DFT results

DD-RSH-CAM with spin-orbit coupling run on GaAlSb2 (R3m) finished: calculated smallest vertical gap relative to the band gap Eg, both from DD-RSH-CAM = 0.00 eV
DD-RSH-CAM with spin-orbit coupling run on ZnAl2GeN4 (Pmn2_1) finished: calculated smallest vertical gap relative to the band gap Eg, both from DD-RSH-CAM = 0.00 eV
DD-RSH-CAM run on P2Cl4 (P2_1/c) finished: calculated smallest vertical gap relative to the band gap Eg, both from DD-RSH-CAM = 0.00 eV
DD-RSH-CAM with spin-orbit coupling run on Cs2Li3GaO4 (Ibam) finished: calculated smallest vertical gap relative to the band gap Eg, both from DD-RSH-CAM = 0.00 eV
DD-RSH-CAM with spin-orbit coupling run on ZnAlAsS (R3m) finished: calculated smallest vertical gap relative to the band gap Eg, both from DD-RSH-CAM = 0.00 eV